Relaxed structures from a DFT study of these cases:
- P on Si's site with added H near the interface of HfO2/SiO2 on Si0.75Ge0.25(001) strained to Si
- P on Si's site near the interface of HfO2/SiO2 on Si0.75Ge0.25(001) strained to Si

They can include metastable forms and reference structures, such as a clean host or a free molecule. Learned potentials proposed many of the starting structures, and made any amorphous part.

A periodic cell (Ge22H5Hf33O130PSi99, charge +1, net moment 1 μB), relaxed in HSE06:
290
Lattice="10.8885 0 0 0 10.8885 0 1.0626 -0.3853 38.1647" pbc="T T T"
O 2.843 2.757 0.136
Si 4.063 3.835 0.233
O 8.335 8.121 0.185
Si 9.5 9.252 0.205
Si 1.602 1.732 0.342
Si 2.048 7.063 0.271
Si 4.097 9.402 0.297
Si 7.224 6.968 0.41
Si 7.513 1.767 0.481
Si 9.142 3.542 0.495
Si 0.291 8.125 1.474
Ge 2.833 0.048 1.569
Si 8.534 0.032 1.641
Si 5.685 2.722 1.6
Si 3.094 5.501 1.632
Ge 5.605 8.171 1.637
Ge 8.318 5.367 1.74
Ge 0.068 2.737 1.778
Si 9.872 6.767 2.919
Si 4.305 1.357 2.967
Ge 1.574 4.207 2.985
Si 1.517 9.509 2.979
Ge 7.029 9.602 2.974
Si 6.922 4.038 3.104
Si 4.349 6.8 3.112
Si 9.771 1.273 3.185
Ge 8.488 8.161 4.275
Si 5.625 0.017 4.399
Ge 2.932 2.741 4.368
Si 8.35 2.694 4.425
Si 0.22 5.487 4.437
Si 2.911 8.186 4.366
Si 5.655 5.412 4.46
Si 0.262 10.835 4.483
Si 7.295 6.587 5.589
Si 1.576 1.379 5.811
Si 6.971 1.366 5.759
Si 4.28 4.107 5.798
Si 9.762 4.057 5.77
Si 1.559 6.869 5.758
Si 9.739 9.513 5.78
Si 4.201 9.588 5.778
H 6.375 7.495 6.566
Ge 8.33 -0.013 7.132
Si 2.936 0.078 7.18
Si 0.208 2.72 7.158
Ge 5.604 2.707 7.155
Si 8.478 5.409 7.173
Ge 2.883 5.475 7.161
Ge 11.057 8.147 7.179
Si 5.354 8.452 7.458
Si 9.703 1.377 8.53
Ge 6.969 4.149 8.523
Ge 1.545 9.586 8.536
Si 4.274 1.384 8.605
Si 1.516 4.111 8.576
P 4.222 6.844 8.615
Si 9.705 6.809 8.603
Si 6.987 9.604 8.657
Si 11.004 0.014 9.918
Si 2.924 2.805 9.911
Si 5.6 5.507 9.936
Si 5.672 0.092 9.991
Ge 8.322 2.724 9.955
Si 11.061 5.457 9.962
Ge 2.896 8.213 10.02
Si 8.344 8.191 9.953
Si 1.521 1.408 11.133
Si 9.672 4.122 11.293
Si 6.948 6.865 11.291
Si 4.377 9.58 11.311
Si 6.976 1.396 11.441
Si 4.264 4.149 11.356
Si 1.507 6.8 11.363
Si 9.665 9.564 11.361
Ge 2.918 0.11 12.506
Ge 11.028 2.667 12.553
Ge 8.284 5.478 12.687
Si 2.948 5.556 12.724
Si 11.052 8.2 12.695
Si 8.309 -0.002 12.809
Si 5.626 2.781 12.776
Ge 5.666 8.21 12.78
Ge 1.532 4.086 13.89
Si 1.611 9.606 13.881
Si 4.249 1.349 14.062
Si 9.741 1.329 14.076
Si 9.69 6.862 14.071
Si 6.946 4.129 14.181
Si 4.211 6.93 14.203
Ge 7.017 9.549 14.37
Si 2.61 2.515 15.237
Si 10.873 5.228 15.222
Si 0.516 0.185 15.308
Si 8.672 2.975 15.325
Si 3.232 8.791 15.353
Si 5.024 10.444 15.392
Si 5.811 5.78 15.474
Si 8.228 7.85 15.645
O 1.539 1.385 15.721
O 9.774 4.115 15.767
O 7.024 6.786 15.885
H 0.745 5.848 16.324
O 3.04 3.308 16.576
O 8.143 2.198 16.652
O 11.172 10.252 16.704
H 5.258 -0.003 16.795
O 2.455 8.667 16.814
O 5.094 5.421 16.882
O 8.892 8.076 17.123
Si 1.26 9.374 17.685
O 6.451 3.552 18.027
Si 2.568 3.386 18.125
Si 7.836 2.722 18.159
O 1.049 3.989 18.219
O 10.028 5.917 18.156
Si 5.296 4.651 18.286
Si 9.779 7.501 18.371
O 11.209 8.254 18.366
O 9.205 3.482 18.618
O 2.651 1.907 18.734
O 3.807 4.219 18.784
Si 10.484 4.493 18.809
O 1.951 10.276 18.827
O 7.435 1.509 19.117
O 5.937 5.565 19.451
Si 2.049 0.762 19.686
O 9.003 7.747 19.79
O 11.434 1.264 20.048
O 6.65 10.076 20.125
Si 7.514 0.547 20.405
O 10.7 4.719 20.374
O 9.11 0.263 20.584
O 2.918 0.581 21.022
Si 6.374 5.188 20.971
Si 10.369 1.028 21.214
O 7.812 4.528 21.236
Si 9.185 7.987 21.39
Hf 5.986 8.8 21.46
O 5.266 4.164 21.593
O 6.372 6.662 21.662
O 7.059 1.206 21.795
O 3.236 5.76 21.827
O 10.354 8.941 21.76
Hf 9.697 4.459 21.996
O 4.145 8.226 22.032
O 10.016 2.411 22.054
O 9.302 6.572 22.228
O 7.843 8.564 22.202
O 2.846 3.147 22.33
O 1.55 7.707 22.306
Si 3.876 4.372 22.355
O 11.016 0.273 22.492
Si 3.008 7.19 22.529
O 5.397 10.262 22.736
Hf 3.132 1.035 22.939
O 11.268 4.803 23.306
Hf 0.69 9.233 23.287
O 2.584 9.959 23.439
Hf 7.566 6.638 23.492
Hf 6.57 0.846 23.688
O 4.884 1.938 23.737
O 1.574 1.815 23.873
O 3.83 4.603 24.008
O 6.461 5.009 23.983
Hf 10.426 1.539 24.112
O 8.845 4.862 24.101
O 8.396 1.982 24.161
O 3.341 7.213 24.201
O 5.87 7.608 24.205
Hf 1.834 3.826 24.333
Hf 4.433 9.194 24.288
O 11.454 7.824 24.816
Hf 10.418 6.029 24.888
O 8.723 7.436 24.944
O 10.635 10.608 24.893
Hf 5.033 5.915 25.149
O 6.213 10.15 25.051
O 3.705 0.326 25.224
Hf 7.489 3.605 25.174
O 10.997 3.061 25.416
O 1.368 5.48 25.612
O 6.567 1.672 25.688
Hf 4.53 2.185 25.87
O 2.705 3.001 26.047
O 5.576 4.004 26.088
Hf 2.148 7.311 26.167
O 3.702 8.768 26.185
O 6.693 6.259 26.486
O 3.746 6.021 26.666
O 8.605 9.758 26.679
O 9.781 5.987 26.764
Hf 6.821 -0.256 26.913
Hf 8.296 7.572 26.943
Hf 10.523 10.42 26.945
O 1.453 0.766 27.017
O 1.274 9.112 27.03
O 7.979 3.743 27.069
Hf 3.014 10.463 27.07
O 9.926 1.448 27.199
Hf 0.931 2.703 27.315
O 4.686 0.888 27.507
O 6.505 8.809 27.719
Hf 6.505 4.908 28.054
O 1.931 6.888 28.224
O 9.969 7.92 28.182
O 7.257 1.127 28.34
O 10.381 3.902 28.361
Hf 8.868 2.486 28.535
O 2.238 3.772 28.478
O 4.904 3.664 28.624
Hf 3.37 5.459 28.646
O 8.02 6.159 28.704
Hf 9.953 5.847 28.901
O 5.211 6.384 29.002
O 2.767 9.702 29.029
O 10.619 10.316 29.027
Hf 0.827 8.498 29.131
Hf 5.592 1.868 29.357
O 0.921 1.855 29.521
Hf 5.77 8.318 29.546
O 7.293 3.451 29.568
O 5.4 10.464 29.802
O 3.731 1.491 30.062
O 11.059 6.925 30.274
O 9.262 1.854 30.426
Hf 2.358 2.955 30.358
O 2.895 5.091 30.534
O 7.38 8.194 30.534
Hf 10.892 0.471 30.736
Hf 3.606 10.348 30.676
O 9.541 4.626 30.922
O 0.907 9.343 31.04
O 4.415 8.464 31.055
O 5.858 2.473 31.406
Hf 7.928 3.22 31.552
O 1.948 0.829 31.765
O 1.07 3.671 31.823
Si 10.588 4.475 32.13
Si 7.717 8.394 32.096
O 3.516 3.373 32.222
O 7.081 4.902 32.253
Hf 11.163 7.845 32.29
O 9.884 0.076 32.433
O 2.403 7.196 32.418
O 9.175 7.838 32.366
O 7.465 9.939 32.471
Hf 2.52 5.17 32.608
Si 4.833 2.58 32.671
O 7.824 1.694 32.803
O 11.244 5.793 32.775
O 6.515 7.574 32.918
O 3.222 9.823 32.859
Si 8.416 0.229 33.075
Si 2.748 0.455 33.148
O 4.253 1.107 33.053
O 4.741 5.935 33.108
Hf 4.065 7.936 33.109
O 9.791 3.562 33.247
Si 6.387 5.926 33.252
O 5.433 3.287 34.015
O 11.204 8.681 34.098
O 1.93 0.76 34.472
O 2.444 5.181 34.576
O 8.274 0.034 34.699
O 7.197 5.828 34.669
Si 9.998 3.404 34.896
O 3.43 7.596 34.975
O 11.522 2.859 35.257
O 8.817 2.465 35.441
O 9.282 7.43 35.426
O 3.5 2.499 35.519
Si 5.123 2.756 35.533
O 9.636 4.873 35.454
Si 10.777 8.104 35.526
Si 1.966 1.927 35.599
Si 8.498 6.031 35.623
Si 2.461 6.432 35.587
Si 7.823 1.205 35.706
O 6.213 1.539 35.675
O 11.849 6.961 35.913
O 5.454 3.74 36.801
O 10.819 9.179 36.783
O 1.875 1.229 37.064
O 2.889 5.858 37.057
O 7.879 5.97 37.129
O 8.137 0.727 37.214
H 5.826 9.619 37.281
H 10.719 3.598 37.353
O 4.066 7.915 37.971

A periodic cell (Ge22H5Hf33O130PSi99), relaxed in HSE06:
290
Lattice="10.8885 0 0 0 10.8885 0 1.0626 -0.3853 38.1647" pbc="T T T"
O 2.849 2.787 0.105
Si 4.057 3.879 0.233
O 8.319 8.149 0.152
Si 9.486 9.278 0.212
Si 1.611 1.761 0.345
Si 2.024 7.086 0.299
Si 4.087 9.412 0.303
Si 7.219 6.992 0.421
Si 7.51 1.808 0.5
Si 9.146 3.573 0.507
Si 0.262 8.152 1.496
Ge 2.837 0.074 1.566
Si 8.526 0.06 1.644
Si 5.688 2.792 1.603
Si 3.09 5.532 1.649
Ge 5.597 8.188 1.649
Ge 0.077 2.764 1.781
Ge 8.321 5.396 1.754
Si 4.307 1.411 2.939
Ge 1.571 4.233 3.002
Si 9.848 6.797 2.959
Si 1.518 9.529 2.975
Ge 7.032 9.627 2.98
Si 6.919 4.09 3.139
Si 4.351 6.82 3.14
Si 9.776 1.298 3.185
Ge 8.449 8.175 4.33
Si 5.629 0.088 4.359
Si 8.357 2.721 4.428
Ge 2.942 2.764 4.373
Si 2.924 8.234 4.376
Si 0.267 -0.037 4.478
Si 0.228 5.521 4.456
Si 5.681 5.484 4.525
Si 4.273 9.633 5.73
Si 1.587 1.386 5.806
Si 6.993 1.373 5.758
Si 4.29 4.126 5.802
Si 9.748 4.097 5.78
Si 7.121 6.819 5.786
Si 1.591 6.886 5.773
Si 9.745 9.536 5.782
H 4.492 7.027 6.116
Si 5.451 7.991 6.961
Ge 8.289 -0.062 7.149
Ge 5.612 2.706 7.147
Si 2.97 0.074 7.16
Si 11.076 2.715 7.159
Ge 2.894 5.469 7.191
Si 8.437 5.475 7.167
Ge 11.057 8.146 7.173
Si 9.694 1.334 8.51
Ge 6.982 4.142 8.523
Si 6.87 9.404 8.491
Ge 1.582 9.562 8.521
Si 4.294 1.368 8.6
Si 1.52 4.082 8.572
P 4.269 6.774 8.638
Si 9.717 6.8 8.612
Si 5.697 -0.007 9.903
Si 11.022 -0.017 9.898
Ge 8.331 2.692 9.939
Si 2.932 2.772 9.908
Si 8.319 8.189 9.911
Si 11.071 5.432 9.956
Si 5.601 5.461 9.967
Ge 2.939 8.169 10.001
Si 1.529 1.375 11.125
Si 9.678 4.094 11.282
Si 1.533 6.772 11.343
Si 6.968 6.838 11.278
Si 9.669 9.526 11.33
Si 4.389 9.559 11.292
Si 6.978 1.322 11.382
Si 4.276 4.094 11.366
Ge 2.929 0.079 12.496
Ge 11.037 2.64 12.541
Si 2.963 5.522 12.716
Ge 8.297 5.452 12.677
Si 11.065 8.168 12.67
Si 8.322 -0.038 12.783
Si 5.641 2.709 12.752
Ge 5.674 8.179 12.759
Ge 1.542 4.056 13.881
Si 1.62 9.571 13.87
Si 4.261 1.31 14.06
Si 9.747 1.299 14.06
Si 9.709 6.832 14.057
Si 6.956 4.083 14.151
Si 4.224 6.9 14.191
Ge 7.026 9.515 14.349
Si 2.62 2.483 15.224
Si 10.883 5.195 15.211
Si 0.526 0.158 15.29
Si 8.682 2.949 15.308
Si 3.241 8.758 15.343
Si 5.829 5.743 15.447
Si 5.036 10.403 15.384
Si 8.239 7.817 15.624
O 1.548 1.357 15.72
O 9.782 4.087 15.769
O 7.051 6.735 15.877
H 0.748 5.809 16.323
O 8.15 2.184 16.65
O 3.047 3.275 16.572
O 11.179 10.233 16.698
H 5.265 -0.05 16.791
O 2.466 8.646 16.816
O 5.115 5.386 16.868
O 8.893 8.051 17.116
Si 1.268 9.356 17.672
Si 2.579 3.366 18.115
O 6.461 3.527 18.055
Si 7.851 2.703 18.151
O 1.06 3.97 18.226
O 10.036 5.902 18.167
Si 5.306 4.633 18.274
Si 9.785 7.488 18.358
O 11.214 8.242 18.366
O 9.216 3.463 18.627
O 2.658 1.894 18.745
O 3.816 4.202 18.777
Si 10.494 4.476 18.804
O 1.951 10.257 18.828
O 7.461 1.486 19.114
O 5.935 5.554 19.448
Si 2.048 0.744 19.68
O 9.013 7.739 19.789
O 11.433 1.248 20.049
O 6.653 10.067 20.133
Si 7.519 0.538 20.407
O 10.707 4.7 20.376
O 9.11 0.244 20.612
O 2.911 0.567 21.027
Si 6.372 5.178 20.964
Si 10.375 1.017 21.22
O 7.811 4.523 21.244
Si 9.19 7.977 21.385
Hf 5.988 8.788 21.458
O 5.265 4.156 21.597
O 6.367 6.651 21.661
O 7.054 1.204 21.793
O 3.236 5.756 21.833
O 10.351 8.934 21.775
Hf 9.7 4.451 21.989
O 4.144 8.223 22.039
O 10.021 2.401 22.06
O 9.306 6.563 22.228
O 7.843 8.548 22.199
O 2.843 3.143 22.333
O 1.549 7.701 22.314
Si 3.875 4.366 22.357
O 11.029 0.268 22.5
Si 3.009 7.185 22.534
O 5.405 10.252 22.738
Hf 3.127 1.03 22.937
O 11.267 4.797 23.31
Hf 0.691 9.229 23.293
O 2.587 9.954 23.445
Hf 7.568 6.628 23.487
Hf 6.57 0.842 23.684
O 4.881 1.93 23.734
O 1.575 1.813 23.88
O 3.83 4.597 24.011
O 6.461 5.003 23.986
Hf 10.427 1.537 24.116
O 8.845 4.858 24.106
O 8.396 1.977 24.163
O 3.342 7.208 24.206
O 5.871 7.602 24.205
Hf 1.834 3.824 24.337
Hf 4.436 9.189 24.289
O 11.453 7.823 24.823
Hf 10.416 6.027 24.89
O 8.719 7.433 24.942
O 10.634 10.606 24.898
O 6.212 10.149 25.054
O 3.704 0.325 25.228
Hf 7.489 3.602 25.177
Hf 5.033 5.912 25.152
O 10.997 3.058 25.421
O 1.368 5.478 25.615
O 6.565 1.672 25.687
Hf 4.528 2.182 25.868
O 2.705 3 26.052
O 5.575 4.002 26.093
Hf 2.148 7.31 26.173
O 3.701 8.768 26.187
O 6.691 6.262 26.489
O 3.746 6.02 26.67
O 8.603 9.761 26.682
O 9.781 5.991 26.766
Hf 6.82 -0.251 26.916
Hf 8.296 7.574 26.943
O 1.453 0.766 27.02
O 1.276 9.114 27.035
Hf 10.522 10.42 26.953
O 7.979 3.747 27.07
Hf 3.014 10.463 27.074
O 9.925 1.449 27.205
Hf 0.933 2.704 27.323
O 4.686 0.891 27.508
O 6.5 8.817 27.722
Hf 6.506 4.912 28.059
O 1.936 6.893 28.228
O 9.971 7.927 28.181
O 7.256 1.134 28.341
O 10.382 3.907 28.361
Hf 8.868 2.492 28.541
O 2.238 3.778 28.481
O 4.905 3.674 28.631
Hf 3.374 5.462 28.655
O 8.021 6.168 28.705
Hf 9.953 5.852 28.908
O 5.214 6.391 29.006
O 2.769 9.709 29.035
O 10.618 10.321 29.032
Hf 0.828 8.504 29.138
Hf 5.592 1.875 29.364
O 0.92 1.861 29.52
O 7.296 3.46 29.57
Hf 5.767 8.328 29.553
O 5.402 10.479 29.809
O 3.728 1.501 30.059
O 11.062 6.93 30.272
O 9.265 1.864 30.427
Hf 2.355 2.964 30.365
O 2.892 5.098 30.538
O 7.379 8.208 30.536
Hf 10.892 0.478 30.744
Hf 3.607 10.36 30.684
O 9.544 4.641 30.915
O 0.903 9.351 31.045
O 4.413 8.476 31.056
O 5.854 2.489 31.404
Hf 7.928 3.234 31.56
O 1.946 0.839 31.764
O 1.065 3.678 31.825
Si 10.585 4.487 32.129
Si 7.717 8.402 32.101
O 3.512 3.38 32.224
O 7.078 4.916 32.25
Hf 11.165 7.856 32.305
O 9.881 0.091 32.438
O 2.403 7.205 32.42
O 9.176 7.841 32.358
O 7.469 9.946 32.48
Hf 2.519 5.18 32.622
Si 4.831 2.591 32.674
O 7.816 1.699 32.792
O 11.245 5.803 32.775
O 6.513 7.584 32.918
O 3.216 9.833 32.859
O 4.253 1.111 33.038
Si 8.412 0.241 33.087
O 4.739 5.947 33.107
Hf 4.061 7.946 33.123
Si 2.746 0.466 33.152
O 9.777 3.578 33.237
Si 6.386 5.935 33.258
O 5.434 3.301 34.01
O 11.193 8.703 34.097
O 1.927 0.776 34.47
O 2.448 5.2 34.582
O 8.264 0.057 34.708
O 7.194 5.839 34.67
Si 9.991 3.422 34.897
O 3.426 7.609 34.977
O 11.517 2.875 35.236
O 8.805 2.486 35.425
O 9.634 4.895 35.44
O 9.273 7.449 35.412
O 3.494 2.522 35.493
Si 5.117 2.784 35.539
Si 10.765 8.126 35.532
Si 1.963 1.947 35.6
Si 8.494 6.049 35.633
Si 2.454 6.448 35.605
Si 7.814 1.229 35.721
O 6.204 1.561 35.672
O 11.837 6.975 35.891
O 5.445 3.78 36.788
O 10.818 9.199 36.779
O 1.876 1.257 37.06
O 2.869 5.882 37.073
O 7.88 5.983 37.132
O 8.132 0.766 37.224
H 5.81 9.607 37.27
H 10.708 3.616 37.352
O 4.036 7.937 37.98

A periodic cell (Ge22H5Hf33O130PSi99), relaxed in HSE06:
290
Lattice="10.8885 0 0 0 10.8885 0 1.0626 -0.3853 38.1647" pbc="T T T"
O 2.847 2.755 0.11
Si 4.051 3.849 0.241
O 8.319 8.133 0.158
Si 9.484 9.265 0.217
Si 1.599 1.739 0.344
Si 2.007 7.059 0.297
Si 4.074 9.387 0.288
Si 7.212 6.981 0.417
Si 7.502 1.797 0.505
Si 9.137 3.561 0.506
Si 0.256 8.134 1.508
Ge 2.829 0.047 1.554
Si 8.518 0.047 1.645
Si 5.679 2.765 1.628
Si 3.071 5.502 1.642
Ge 5.59 8.181 1.642
Ge 8.307 5.385 1.749
Ge 0.065 2.748 1.777
Si 4.301 1.357 2.946
Ge 1.563 4.205 3.002
Si 9.826 6.782 2.964
Si 1.517 9.52 2.984
Ge 7.027 9.608 2.98
Si 6.915 4.088 3.146
Si 4.336 6.8 3.114
Si 9.764 1.288 3.186
Ge 8.418 8.15 4.342
Si 5.62 0.031 4.386
Ge 2.934 2.718 4.352
Si 8.346 2.711 4.435
Si 0.21 5.499 4.444
Si 2.915 8.198 4.371
Si 5.648 5.473 4.517
Si 0.256 10.842 4.482
Si 1.587 1.366 5.81
Si 6.973 1.367 5.76
Si 4.261 4.087 5.77
Si 9.736 4.094 5.786
Si 7.055 6.827 5.813
Si 1.545 6.886 5.76
Si 9.738 9.516 5.779
Si 4.261 9.561 5.781
Ge 8.349 -0.004 7.135
Ge 2.846 5.435 7.115
Si 5.689 8.231 7.133
Si 2.945 0.041 7.183
Si 0.209 2.73 7.16
Ge 5.607 2.712 7.152
Si 8.412 5.471 7.173
Ge 11.065 8.171 7.193
H 5.478 5.659 7.413
P 4.585 6.547 8.273
Si 9.752 1.346 8.529
Ge 7.02 4.096 8.538
Si 4.29 1.363 8.591
Si 1.524 4.103 8.583
Si 9.725 6.794 8.601
Ge 1.609 9.53 8.58
Si 6.999 9.544 8.589
Ge 3.08 8.043 9.831
Si 11.049 -0.019 9.908
Ge 8.376 2.671 9.949
Si 2.944 2.786 9.903
Si 8.362 8.182 9.942
Si 5.67 0.023 9.954
Si 5.669 5.431 9.972
Si 11.091 5.461 9.972
Si 1.539 1.394 11.13
Si 9.694 4.11 11.282
Si 1.589 6.841 11.294
Si 6.968 6.857 11.292
Si 4.332 9.523 11.252
Si 6.995 1.339 11.397
Si 4.279 4.123 11.364
Si 9.692 9.546 11.351
Ge 2.949 0.091 12.486
Ge 11.049 2.66 12.546
Si 5.65 2.735 12.749
Ge 8.313 5.471 12.678
Si 2.956 5.554 12.7
Ge 5.661 8.212 12.748
Si 11.097 8.176 12.661
Si 8.328 -0.028 12.795
Ge 1.558 4.078 13.88
Si 1.634 9.592 13.863
Si 4.272 1.326 14.051
Si 9.759 1.315 14.06
Si 6.968 4.102 14.148
Si 9.729 6.851 14.052
Si 4.232 6.913 14.183
Ge 7.029 9.522 14.349
Si 2.634 2.499 15.218
Si 10.893 5.21 15.21
Si 0.541 0.174 15.286
Si 8.693 2.964 15.305
Si 3.252 8.774 15.338
Si 5.835 5.757 15.443
Si 5.044 10.421 15.382
Si 8.247 7.826 15.618
O 1.56 1.375 15.716
O 9.791 4.102 15.77
O 7.06 6.743 15.875
H 0.755 5.824 16.324
O 8.154 2.2 16.646
O 3.058 3.287 16.572
O 11.19 10.25 16.695
H 5.274 -0.03 16.788
O 2.475 8.659 16.811
O 5.124 5.396 16.864
O 8.9 8.061 17.112
Si 1.276 9.367 17.665
Si 7.856 2.713 18.149
Si 2.585 3.377 18.112
O 6.465 3.535 18.06
O 1.065 3.98 18.225
O 10.042 5.912 18.168
Si 5.31 4.643 18.271
Si 9.792 7.5 18.354
O 11.22 8.254 18.361
O 9.22 3.473 18.627
O 2.663 1.905 18.746
O 3.82 4.214 18.777
Si 10.499 4.485 18.801
O 1.958 10.266 18.825
O 7.47 1.492 19.111
O 5.938 5.564 19.446
Si 2.052 0.753 19.676
O 9.02 7.749 19.786
O 11.437 1.254 20.046
O 6.656 10.074 20.13
Si 7.523 0.545 20.404
O 10.711 4.706 20.375
O 9.113 0.248 20.613
O 2.914 0.574 21.024
Si 6.372 5.183 20.961
Si 10.379 1.022 21.217
O 7.812 4.529 21.245
Si 9.191 7.982 21.383
Hf 5.989 8.793 21.452
O 5.266 4.161 21.594
O 6.365 6.655 21.662
O 7.055 1.21 21.79
O 3.237 5.761 21.832
O 10.349 8.939 21.78
Hf 9.702 4.456 21.985
O 4.147 8.227 22.044
O 10.023 2.405 22.059
O 9.307 6.567 22.226
O 7.842 8.551 22.195
O 2.842 3.148 22.332
O 1.551 7.707 22.313
Si 3.876 4.37 22.355
O 11.036 0.274 22.496
Si 3.01 7.189 22.534
O 5.41 10.253 22.735
Hf 3.125 1.035 22.933
O 11.267 4.801 23.309
Hf 0.693 9.234 23.293
O 2.589 9.959 23.445
Hf 7.567 6.629 23.483
Hf 6.57 0.846 23.68
O 4.881 1.932 23.732
O 1.576 1.818 23.88
O 3.831 4.6 24.009
O 6.461 5.005 23.987
Hf 10.428 1.541 24.111
O 8.845 4.861 24.105
O 8.397 1.98 24.162
O 3.341 7.21 24.206
O 5.872 7.603 24.209
Hf 1.835 3.828 24.336
Hf 4.438 9.191 24.286
O 11.453 7.826 24.822
Hf 10.416 6.029 24.888
O 8.718 7.434 24.941
O 10.634 10.61 24.896
O 6.213 10.152 25.052
O 3.705 0.327 25.231
Hf 7.49 3.604 25.176
Hf 5.033 5.914 25.152
O 10.996 3.061 25.42
O 1.367 5.481 25.614
O 6.565 1.674 25.685
Hf 4.528 2.183 25.866
O 2.705 3.003 26.051
O 5.576 4.003 26.093
Hf 2.148 7.312 26.171
O 3.701 8.77 26.186
O 6.69 6.263 26.491
O 3.746 6.021 26.669
O 8.604 9.761 26.68
O 9.779 5.991 26.765
Hf 6.821 -0.25 26.913
Hf 8.295 7.574 26.941
Hf 10.522 10.422 26.95
O 1.453 0.767 27.02
O 1.275 9.115 27.034
O 7.978 3.747 27.071
Hf 3.015 10.465 27.073
O 9.925 1.45 27.205
Hf 0.931 2.705 27.319
O 4.686 0.893 27.509
O 6.5 8.818 27.722
Hf 6.505 4.912 28.058
O 1.934 6.893 28.227
O 9.969 7.926 28.18
O 7.255 1.133 28.341
O 10.38 3.907 28.361
Hf 8.867 2.491 28.54
O 2.236 3.777 28.48
O 4.903 3.674 28.632
Hf 3.372 5.462 28.652
O 8.02 6.166 28.706
Hf 9.952 5.851 28.905
O 5.211 6.391 29.006
O 2.767 9.708 29.035
O 10.617 10.32 29.03
Hf 0.826 8.502 29.137
Hf 5.59 1.874 29.362
O 0.917 1.86 29.521
O 7.293 3.457 29.57
Hf 5.765 8.328 29.552
O 5.4 10.477 29.81
O 3.726 1.5 30.059
O 11.059 6.929 30.272
O 9.262 1.86 30.428
Hf 2.353 2.962 30.362
O 2.889 5.097 30.536
O 7.376 8.208 30.536
Hf 10.889 0.476 30.742
Hf 3.605 10.358 30.684
O 9.54 4.636 30.917
O 0.899 9.348 31.044
O 4.411 8.475 31.058
O 5.852 2.484 31.406
Hf 7.925 3.229 31.559
O 1.944 0.835 31.763
O 1.062 3.676 31.824
Si 10.582 4.482 32.13
Si 7.713 8.399 32.101
O 3.51 3.378 32.221
O 7.074 4.911 32.249
Hf 11.16 7.854 32.303
O 9.879 0.087 32.438
O 2.398 7.203 32.421
O 9.171 7.837 32.359
O 7.466 9.943 32.484
Hf 2.515 5.177 32.617
Si 4.828 2.588 32.674
O 7.815 1.696 32.796
O 11.24 5.8 32.774
O 6.509 7.58 32.917
O 3.213 9.83 32.862
O 4.248 1.11 33.041
Si 8.412 0.237 33.088
O 4.734 5.943 33.105
Hf 4.056 7.942 33.123
Si 2.742 0.463 33.151
O 9.776 3.572 33.239
Si 6.381 5.931 33.255
O 5.426 3.298 34.014
O 11.187 8.7 34.098
O 1.92 0.772 34.468
O 2.441 5.189 34.577
O 8.267 0.053 34.71
O 7.189 5.835 34.668
Si 9.986 3.417 34.898
O 3.421 7.597 34.979
O 11.511 2.869 35.242
O 8.799 2.482 35.429
O 9.629 4.891 35.44
O 9.266 7.446 35.414
O 3.488 2.514 35.5
Si 5.111 2.772 35.54
Si 10.76 8.12 35.531
Si 1.956 1.939 35.601
Si 8.489 6.044 35.629
Si 2.446 6.436 35.6
Si 7.809 1.223 35.721
O 6.198 1.549 35.664
O 11.83 6.966 35.887
O 5.444 3.755 36.799
O 10.816 9.187 36.785
O 1.868 1.242 37.058
O 2.849 5.861 37.069
O 7.872 5.977 37.128
O 8.116 0.765 37.228
H 5.79 9.579 37.251
H 10.691 3.61 37.351
O 4.027 7.904 37.979
